First-principles data

amorphous In-Ga-Zn-O (In:Ga:Zn = 4:1:1), 13 O atoms (those within 4 Å of the defect) at interstitial H (charge -1; as H on metal; nearest metals In at 1.7 Å, In at 2.1 Å, In at 3.1 Å, Ga at 3.2 Å and Ga at 3.4 Å) | r2SCAN (remark: not checked against measurements; a learned potential made the glass; usually not the lowest form at this charge; without the cell's charged background, about 0.2 eV higher per unit of positive charge) | site-averaged initial-state O 1s CLBE shift relative to the same sites without the defect: -0.16 eV
SiCl<sub>2</sub>CH<sub>3</sub>* → CH<sub>3</sub>* + SiCl<sub>2</sub>* on Si-terminated C54-TiSi<sub>2</sub>(111) | RPBE//rev-vdW-DF2 | E<sub>TS</sub> − E<sub>IS</sub>, with the adsorbed reactant as initial state: 0.80 eV
the gas-phase reaction PtMe2(cod) → PtMe2 + cod, cod: 1,5-cyclooctadiene | a collision-limit estimate on CCSD(T)//PBE0-D3(BJ) (remark: not checked against measurements) | log₁₀ of the upper-bound high-pressure-limit rate coefficient in s⁻¹ at 200 °C: -5.4 | log₁₀ of the upper-bound high-pressure-limit rate coefficient in s⁻¹ at 300 °C: -0.9 | log₁₀ of the upper-bound high-pressure-limit rate coefficient in s⁻¹ at 400 °C: 2.2
gas-phase dissociative electron attachment e⁻ + La(vinyl)Cl2 → La(vinyl)Cl + Cl⁻ | r2SCAN-D4//ωB97X-D3(BJ) (remark: not checked against measurements) | thermodynamic threshold energy at 0 K: 1.75 eV
the gas-phase ligand exchange Al(CH3)2Cl + BH3 → AlH(CH3)Cl + BH2CH3 | ωB97X-D3(BJ) | r(Al–H) for the bond formed in the first product: 1.58 angstrom | Mayer bond order of the new Al-H bond in the first product: 0.95 | Hirshfeld charge of Al in the first product: 0.55 e | r(B–C) for the bond formed in the second product: 1.56 angstrom | Mayer bond order between the newly bonded B and C atoms in the second product: 1.16 | Hirshfeld charge of the boron atom in the second product: 0.18 e
an O vacancy near the interface of Si4O5N2 on Si(001), 4.7 Å into the amorphous Si4O5N2 from interface 1, total charge 0, reaction: among the atoms of Si-Si + H2O, a step that breaks O-H and forms Si-H | HSE06 (remark: one path at one site in one model; may include a change elsewhere in the stack; not checked against measurements) | relative energy of the initial state (zero: separated neutral site and H<sub>2</sub>O gas molecule): 0.13 eV | energy of the final state with respect to the neutral site plus free H<sub>2</sub>O: -3.20 eV
an 8-layer stack of H-MoTe2 in AbA BcB CaC AbA BcB CaC AbA BcB stacking, sites lettered from the bottom, anions in capitals | HSE06 on r2SCAN+rVV10 geometries (remark: not checked against measurements) | mean electrostatic potential at the atomic positions in layer 8 referenced to that in layer 7 (bottom layer counted first): -58.3 mV
amorphous In-Ga-Zn-O (In:Ga:Zn = 1:3:2), O atom (bonded to 1 In, 1 Ga and 1 Zn; 2.78 Å from the defect) at an O vacancy (charge 0; the missing O was bonded to 1 Ga and 3 Zn; nearest metals Zn at 1.4 Å, Ga at 1.6 Å, Zn at 2.0 Å, Zn at 2.0 Å and Ga at 3.1 Å) | HSE06 on r2SCAN geometries (remark: such values missed their lab check; a learned potential made the glass) | ¹⁷O quadrupole coupling constant (C_Q): 4.45 MHz